First-principles data

Pt (platinum) in #225, chlorine interstitial migration, at the highest-energy saddle point for 3D diffusion, Cl coordinated by 6 Pt by DFT (r2SCAN) (remark: run without spin, though r2SCAN would give the crystal moments) => vibrational energy ħω of Cl in the fixed host (lower of two modes across the path) 46 meV, vibrational energy ħω of Cl in the fixed host (higher of two modes across the path) 46 meV
IrAl in Pm-3m, interstitial Cl, most stable site, Cl next to 2 Al and 2 Ir by DFT (r2SCAN) (remark: the real crystal is probably full of vacancies, unlike this ideal one) => vibrational energy ħω of Cl in the fixed host (lowest of three modes) 46 meV, vibrational energy ħω of Cl in the fixed host (middle of three modes) 56 meV, vibrational energy ħω of Cl in the fixed host (highest of three modes) 57 meV
Pd in Fm-3m, Cl trapped at a vacancy, Cl next to 12 Pd by DFT (r2SCAN) (remark: run without spin, though r2SCAN would give the crystal moments) => vibrational energy ħω of Cl in the fixed host (lowest of three modes) 11 meV, vibrational energy ħω of Cl in the fixed host (middle of three modes) 12 meV, vibrational energy ħω of Cl in the fixed host (highest of three modes) 20 meV
TiAl3 (titanium trialuminide) in #139, Cl at a vacancy trap on the Al sublattice, symmetry-distinct Al site of lowest energy, 4 Cl–Ti and 8 Cl–Al contacts by DFT (r2SCAN) => vibrational energy ħω of Cl in the fixed host (lowest of three modes) 26 meV, vibrational energy ħω of Cl in the fixed host (middle of three modes) 26 meV, vibrational energy ħω of Cl in the fixed host (highest of three modes) 26 meV
Mo (molybdenum) in #229, chlorine interstitial, other low-energy Cl position, CN = 6 (Mo), 1.58 Å to the nearest regular Mo lattice site by DFT (r2SCAN) => vibrational energy ħω of Cl in the fixed host (lowest of three modes) 35 meV, vibrational energy ħω of Cl in the fixed host (middle of three modes) 35 meV, vibrational energy ħω of Cl in the fixed host (highest of three modes) 68 meV
CuAl2 (copper dialuminide) in #140, chlorine interstitial, Cl at its preferred site, with 4 Al in its coordination shell by DFT (r2SCAN) => vibrational energy ħω of Cl in the fixed host (lowest of three modes) 24 meV, vibrational energy ħω of Cl in the fixed host (middle of three modes) 31 meV, vibrational energy ħω of Cl in the fixed host (highest of three modes) 31 meV
RuAl (ruthenium monoaluminide) in #221, Cl at a vacancy trap on the Al sublattice, Cl with 8 Ru and 6 Al neighbors by DFT (r2SCAN) => vibrational energy ħω of Cl in the fixed host (lowest of three modes) 20 meV, vibrational energy ħω of Cl in the fixed host (middle of three modes) 20 meV, vibrational energy ħω of Cl in the fixed host (highest of three modes) 20 meV
Ir (iridium) in #225, Cl bound to a monovacancy, Cl adjacent to 9 Ir by DFT (r2SCAN) => vibrational energy ħω of Cl in the fixed host (lowest of three modes) 24 meV, vibrational energy ħω of Cl in the fixed host (middle of three modes) 24 meV, vibrational energy ħω of Cl in the fixed host (highest of three modes) 33 meV